Simulation summary

## EuSrAsI [R3m], [1-100]–[0001] shear strain: +6.75%
PET-OMat-S (machine-learned potential) results
strain energy per atom: 9.250 meV per atom
shear stress: 1.298 GPa

## intermetallic CoNiCu [I4mm], (100) plane strained biaxially by +1%
EAM (force field) results
strain energy per atom: 2.140 meV per atom
mean in-plane stress (negative in compression): 2.906 GPa

## CsCl-type CsAu [Pm-3m], +1% uniaxial strain parallel to [110]
PBE results
strain energy per atom: 0.197 meV per atom
stress along the uniaxial loading direction (positive for tension): 0.149 GPa

## ZnAl2O4 spinel [Fd-3m], +2.25% uniaxial deformation along [111], cell otherwise fixed
rigid-ion Morse (force field) results
strain energy per atom: 5.733 meV per atom
stress along the uniaxial loading direction (positive for tension): 8.624 GPa